Simulation summary

Formula, Case, Method, Remark, Result
the gas-phase ion-pair formation e⁻ + MgCp(vinyl) → Mg(vinyl)⁺ + Cp⁻ + e⁻, -, ωB97M-V//ωB97X-D3(BJ), not checked against measurements, thermochemical threshold at 0 K 8.51 eV
a-In–Ga–Zn–O with cation ratio In:Ga:Zn = 1:3:6, "O atom (bonded to 4 Zn; 2.59 Å from the defect) at an O vacancy holding one H (charge -1; as H on metal; the missing O was bonded to 1 In, 1 Ga and 2 Zn; nearest metals Zn at 1.9 Å, Zn at 2.0 Å, Ga at 2.0 Å, In at 2.2 Å and Zn at 2.8 Å)", LAK on r²SCAN geometries, "such values missed their lab check; a learned potential made the glass; it may ionize in a larger cell; metals trap two of the electrons, and in HSE06 such forms are almost never as stable as charge +1; the sign means little, as η is near 1", ¹⁷O quadrupole coupling C_Q (eQV_zz/h) 1.62 MHz
zinc-blende InP, "N_P-P_In, charge +1, spin 1/2, about C3v symmetry, nucleus: In with 4 P at 2.55 to 2.56 Å, 4.43 Å from the atom with the most spin, mean of 3 alike", r²SCAN on HSE06 geometries, this charge is never the stable one, site spin magnetisation (Voronoi-cell integration) -0.001 electrons
"dimerized Si(100) (2×1) with a monolayer of H, one on each dimer atom", "O atom (in C4H10O2Sb; bonded to C and Sb; one of 2 alike) of the adsorbed product of the step Si-H* + Sb(OEt)3 → Si-Sb(OEt)2* + EtOH, at a coverage of 0.85/nm²", r²SCAN on r²SCAN+rVV10 geometries, the product may have lower forms, Bader atomic charge q(O) in the electronic ground state -1.18 e